DFT results

At the BLYP level, orthorhombic ordered W₀.₇₅Mo₀.₂₅N in Fmm2, No. 42 (remark: doubtful: it includes the strain energy of another functional's geometry) shows an energy relative to the Imm2 order of 1.544 meV/atom.